Within r2SCAN, a B(i)^0 center in LiPt6Zn (P4/mmm) (32-atom supercell, referenced to the pure elements) (remark: doubtful: it includes the strain energy of another functional's geometry) is found to have a formation energy of 0.8 eV.

Within PET-OMat-S+D3(BJ) (machine-learned potential), a Se(I)^0 center in antimony selenoiodide (SbSeI) (Pnma) (24-atom supercell, referenced to the pure elements) is found to have a formation energy of 1.3 eV.

Within PBE+D3(BJ), a V(As)^0 center in In2Ga2AsP3 (R3m) (32-atom supercell, referenced to the pure elements) (remark: doubtful: it includes the strain energy of another functional's geometry) is found to have a formation energy of 2.1 eV.

An O(i)^0 center in InGaAl2N4 (Pm) (32-atom supercell, referenced to the pure elements) was studied in PBE, where its formation energy equals 0.4 eV.

Within AM05, a neutral Te-on-Se antisite (next to 1 Al and 2 In) in a sheet of In2Al2Se3Te3 (20-atom cell, from the pure elements) (remark: doubtful: it includes the strain energy of another functional's geometry) is found to have a formation energy of 0.6 eV.

Within MACE-MPA-0 (machine-learned potential), a V(Y)^0 center in YNi2Ge2 (I4/mmm) (25-atom supercell, referenced to the pure elements) is found to have a formation energy of 3.9 eV.

Within LDA, a neutral As vacancy in C2As2Te (P-3m1) (35-atom cell, from the pure elements) (remark: doubtful: it includes the strain energy of another functional's geometry) is found to have a formation energy of 3.1 eV.

Within PET-OMAD-S (machine-learned potential), a neutral Si interstitial in SnSi3Ge4 (Amm2) (32-atom cell, from the pure elements) is found to have a formation energy of 2.8 eV.

A V(S)^0 center (site 1 of 2) in WSSe (P-6m2) (48-atom supercell, referenced to the pure elements) was studied in vdW-DF-C09 (remark: doubtful: it includes the strain energy of another functional's geometry), where its formation energy equals 4.0 eV.

A V(Si)^0 center (site 2 of 5) in CSi7 (Amm2) (C-rich environment, 32 atoms per supercell) was studied in LDA (remark: doubtful: it includes the strain energy of another functional's geometry), where its formation energy equals 2.4 eV.

Within SevenNet-l3i5+D3(BJ) (machine-learned potential), a V(Rb)^0 center in rubidium tetrafluoroborate (RbBF4) (Cmcm) (36-atom supercell, referenced to the pure elements) is found to have a formation energy of 5.2 eV.

A P(i)^0 center in ordered GaP0.75As0.25 (Amm2) (32-atom supercell, referenced to the pure elements) was studied in PBE, where its formation energy equals 3.3 eV.

A Li(Rh)^0 center (14-fold site) in Li2ZrRh4Bi (R-3m) (32-atom supercell, referenced to the pure elements) was studied in r2SCAN+rVV10 (remark: doubtful: it includes the strain energy of another functional's geometry), where its formation energy equals 0.4 eV.

A neutral In-on-Ga antisite (site 3 of 4) in InGa4AlN6 (P3m1) (36-atom cell, from the pure elements) was studied in PBEsol+D3 (remark: doubtful: it includes the strain energy of another functional's geometry), where its formation energy equals 1.2 eV.

Within r2SCAN, a V(O)^0 center (site 1 of 2) in YSi2TaO8 (I-4m2) (36-atom supercell, referenced to the pure elements) is found to have a formation energy of 5.7 eV.

Within PBEsol, a neutral Si vacancy in WSi2 (Immm) (under -0.5% of biaxial strain in the (100) plane, 27-atom cell, Si-rich) is found to have a formation energy of 2.9 eV.